{"formula": "bare β-Si3N4(0001)", "case": "F atom (bonded to C; one of 2 alike) of intact adsorbed CHF3, coverage 0.67 per nm²", "xc": "r2SCAN ΔSCF on r2SCAN+rVV10 geometries", "remark": "not checked against measurements; the surface is metastable, as it has a lower form; at best metastable, as a reacted form is lower", "initial-state component of the F 1s binding energy shift with respect to F bound to C in gaseous CHF3 [eV]": 2.03}